Calculated properties

Within HSE06 with spin-orbit coupling where it matters, over all directions, YAlN2 (space group Pmc21) is found to have an electron effective mass of 0.33 m_e.
Within GGA-PBEsol, CaAl4 (space group I4/mmm) is found to have a formation energy of -0.17 eV/atom.
Within r²SCAN, the (112) surface of ZrNiBC (space group P4/nmm) (no spin) is found to have a surface energy of 2.23 J/m2.
a (10-12)-oriented Sc2SbTe surface (space group P63/mmc) was studied in r²SCAN+rVV10, where its surface energy equals 1.01 J/m2.
Sc4Zn3Al (space group R-3m) was studied in r²SCAN, where its magnetic moment equals 0.00 μB/atom.
Within r²SCAN+rVV10, a (110)-oriented In2GeSe surface (space group I-42d) (against: InP) is found to have a semilocal ionisation energy of 5.04 eV and a semilocal electron affinity of 4.82 eV.
Within r²SCAN, Cu3TiS4 (space group P-43m) is found to have a largest atomic moment of 0.14 μB, a magnetisation of 0.06 T, a size of the spin polarisation at Fermi level of 60 % and a lead of parallel spins over the best other order of 4 meV per magnetic atom.
a (0001)-oriented SbTe2 surface (space group P-3m1) was studied in r²SCAN+D4, where its work function equals 5.17 eV.
Within r²SCAN+U, the (100) surface of MgVO3 (space group Pnma) (on: cation) is found to have an adsorption energy of CO on a metal or metalloid ion of -0.50 eV.
Within r²SCAN, a (001)-oriented PbHo2Te4 surface (space group P2/m) is found to have a surface energy of 0.18 J/m2.
Sr24V15O60(AsO4) (space group R3m) was studied in r²SCAN, where its density equals 4.51 g/cm³, its energy above competing phases equals 0 meV/atom and its cohesive energy equals 5.95 eV/atom.
Within r²SCAN+rVV10, TiSeCl (space group P21/m) is found to have a magnetic moment of 0.00 μB/atom.